{"formula": "intermetallic TiCu2", "sg": "Fd-3m", "xc": "PBEsol+DMFT", "largest persistent d-electron local moment in the paramagnet [μ_B]": 0.954, "maximum instantaneous local moment of a d shell [μ_B]": 1.855}
{"formula": "Ta3MoGa2C2 (tantalum molybdenum gallium carbide)", "sg": "P3m1", "case": "(11-20) slab, slab thickness = 4.6 Å", "xc": "HSE06", "mean density of states in a window of roughly ±0.2 eV centred on E_F [states/eV per atom]": 0.310}
{"formula": "Sn3Si5C6Ge2", "sg": "R3m", "case": "nitrogen substituting for carbon (site 3 of 6), 5.56% N-doped", "xc": "LDA", "remark": "doubtful: the cells may differ in a second way, such as a distortion that only some of them made, so their differences needn't come from the stated change", "mean density of states in a window of roughly ±0.4 eV centred on E_F [states/eV per atom]": 0.144}
{"formula": "Li2S (lithium sulfide)", "sg": "P63/mmc", "case": "(11-20) slab, slab thickness = 3.9 Å", "xc": "LAK", "VBM depth below vacuum [eV]": 4.98}
{"formula": "GeSeTe", "sg": "I212121", "xc": "HSEsol", "onset energy of strong light absorption (abs. coeff. 10/μm) [eV]": 2.038, "reflectance at 589 nm [%]": 41.83, "n(589 nm)": 4.552, "extinction coefficient κ (λ = 589 nm)": 0.691, "n(193 nm)": 1.745, "extinction coefficient κ (λ = 193 nm)": 2.196}
{"formula": "ScRhTe (scandium rhodium telluride)", "sg": "F-43m", "case": "cobalt substituting for rhodium, 1 out of 8", "xc": "HSE06", "calculated widest band gap in the vicinity of the Fermi level [eV]": 1.100, "calculated energy gap between occupied and unoccupied states [eV]": 1.100}
{"formula": "Sr3ZrFe2O9 (strontium zirconium iron oxide)", "sg": "P-3m1", "case": "neutral oxygen vacancy (next to 1 Fe and 1 Zr), 45 atoms/cell", "xc": "r2SCAN+rVV10", "mean density of states in a window of roughly ±0.4 eV centred on E_F [states/eV per atom]": 0.112, "spin polarisation of the electronic states near the Fermi level [%]": 3.38, "total spin moment per cell [μ_B]": 25.98, "maximum local spin moment [μ_B]": 3.774}
{"formula": "Heusler AlNi2Sc", "xc": "HSE06", "calculated energy gap [eV]": 0.00}
{"formula": "KGdTe2 (potassium gadolinium telluride)", "sg": "R-3m", "case": "(11-20) slab, slab thickness = 8.9 Å", "xc": "HSE06", "electron affinity [eV]": 2.86}
{"formula": "CdO (cadmium oxide)", "sg": "I4/mcm", "case": "(1 1 0) slab, slab thickness = 10.8 Å", "xc": "MACE-MPA-0 (machine-learned potential)", "surface formation energy [J m-2]": 0.52, "measured": "CdO (Fm-3m): mean surface energy 0.5 J/m² (rough surface enthalpy from heat of dissolution of powder, heat of solution calorimetry)"}
{"formula": "intermetallic WPd4", "sg": "I4/m", "case": "(0 0 1) slab, slab thickness = 7.6 Å", "xc": "PET-OMat-S (machine-learned potential)", "surface formation energy [J m-2]": 2.04}
{"formula": "intermetallic HfPd2Au", "sg": "P4/mmm", "case": "(1 1 0) slab, slab thickness = 9.7 Å", "xc": "PBEsol", "E_vac − E_F [eV]": 4.61}
{"formula": "LaY2ScO6 (lanthanum yttrium scandium oxide)", "sg": "Cm", "xc": "HSE06", "calculated energy gap [eV]": 5.11}
{"formula": "Al5P3Sb2", "sg": "Imm2", "case": "(1 0 0) slab, slab thickness = 6.1 Å", "xc": "PBEsol", "remark": "doubtful: the gap is so narrow that the bands may be crossed or inverted", "calculated E_g^dir [eV]": 0.248}
{"formula": "intermetallic TaNb3Pt5", "sg": "Imm2", "xc": "r2SCAN", "density [g cm⁻³]": 16.23, "mean nearest-neighbour distance [Å]": 2.775, "length of lattice vector a [Å]": 3.842, "b lattice parameter [Å]": 8.717, "unit-cell edge length c [Å]": 8.768, "mean interatomic distance between tantalum and its 12 nearest neighbouring atoms [Å]": 2.856}
{"formula": "RhPd4Ni4", "sg": "I4/mmm", "case": "(110) surface, 11.2 Å film", "xc": "WC", "mean density of states in a window of roughly ±0.2 eV centred on E_F [states/eV per atom]": 1.458, "maximum local spin moment [μ_B]": 0.941}
{"formula": "Ag4In5", "sg": "C2/m", "xc": "HSE06", "mean density of states in a window of roughly ±0.4 eV centred on E_F [states/eV per atom]": 0.276}
{"formula": "AcFBrI", "case": "neutral iodine on the bromine site in a sheet, 36-atom supercell, referenced to the pure elements", "xc": "r2SCAN", "formation energy [eV]": 0.61}
{"formula": "Ir3Si (iridium silicide)", "sg": "I4/mcm", "case": "cadmium substituting for iridium (12-fold site), 4.17% Cd-doped", "xc": "AM05", "mean density of states in a window of roughly ±0.4 eV centred on E_F [states/eV per atom]": 0.539}
{"formula": "intermetallic MgLaSn", "sg": "P4/nmm", "case": "(1 0 0) slab, slab thickness = 9.2 Å", "xc": "optB88-vdW", "E_vac − E_F [eV]": 3.09}
{"formula": "intermetallic NbV2W9", "sg": "Immm", "xc": "HSEsol", "volume per atom [Å³ per atom]": 15.2}
{"formula": "AsP3", "sg": "R3m", "case": "neutral phosphorus vacancy (site 3 of 3), 64-atom cell, As-rich growth conditions", "xc": "BEEF-vdW", "remark": "doubtful: it includes the strain energy of another functional's geometry", "formation energy [eV]": 1.03}
{"formula": "Y4Rh2Au", "sg": "R-3m", "xc": "r2SCAN", "volume per atom [Å³ per atom]": 23.4}
{"formula": "intermetallic Au4In5Sn3", "sg": "R3m", "xc": "HSE06", "ΔH_f [eV atom⁻¹]": -0.20}